{"formula": "BeHgS2", "sg": "P-4m2", "xc": "DFT-PBEsol", "remark": "doubtful: the cell and its end members may not have kept one structure", "energy of mixing from HgS and BeS in the F-43m structure [meV/atom]": 81.63}